Calculated properties

## C_i at the Al3Sc(111)/Ru(0001) CSL interface, one solute atom per 0.87 nm², matched at 3:13 surface cells, rotated by 16.1°, Ru strained by 2.7% and 2.7%
RPBE results
remark: not checked against measurements; an idealized interface, with no sites tried inside the Ru
E_seg,min (bulk interstitial reference in Al3Sc, negative = bound): -0.45 eV

## interstitial N at the coincidence interface of Al3Sc(111) with Ta-terminated WC-type TaN(0001), one solute atom per 0.87 nm², matched at 1:4 surface cells, rotated by 0°, TaN strained by -1.6% and -1.6%
r2SCAN results
remark: not checked against measurements; an idealized interface, with no sites tried inside the TaN
E_seg,min (bulk interstitial reference in Al3Sc, negative = bound): -0.40 eV

## interstitial O in the Σ5 (210)[001] symmetric tilt GB of the L1_2 phase Al3Sc, most stable interstitial site, one solute atom per 1.12 nm²
r2SCAN results
remark: not checked against measurements
energy of the segregated solute minus that of the solute at an interstitial site in bulk Al3Sc: -0.72 eV

## interstitial C at the metastable form of the coincidence interface of Al3Sc(111) with N-terminated wurtzite AlN(000-1), most stable interstitial site, one solute atom per 1.16 nm², matched at 4:13 surface cells, rotated by 13.9°, AlN strained by 3.2% and 3.2%
r2SCAN results
remark: not checked against measurements; an idealized interface, with no sites tried inside the AlN; the clean interface may be only metastable
energy of the segregated solute minus that of the solute at an interstitial site in bulk Al3Sc: -1.68 eV

## interstitial C at the coincidence interface of Al3Sc(111) with Si-terminated 3C-SiC(111), one solute atom per 1.16 nm², matched at 4:13 surface cells, rotated by 13.9°, SiC strained by 4.1% and 4.1%
PBEsol results
remark: not checked against measurements; an idealized interface, with no sites tried inside the SiC
E_seg,min (bulk interstitial reference in Al3Sc, negative = bound): -0.48 eV

## interstitial H at the Al3Sc(111)/N-terminated TiN(111) coincidence interface, most stable interstitial site, one solute atom per 0.87 nm², matched at 1:4 surface cells, rotated by 0°, TiN strained by -3.4% and -3.4%
r2SCAN results
remark: not checked against measurements; an idealized interface, with no sites tried inside the TiN
energy of the segregated solute minus that of the solute at an interstitial site in bulk Al3Sc: -0.90 eV

## B_i at the Al3Sc(111)/Ti(0001) CSL interface, one solute atom per 0.87 nm², matched at 1:4 surface cells, rotated by 0°, Ti strained by -1.6% and -1.6%
RPBE results
remark: not checked against measurements; an idealized interface, with no sites tried inside the Ti
E_seg,min (bulk interstitial reference in Al3Sc, negative = bound): -1.09 eV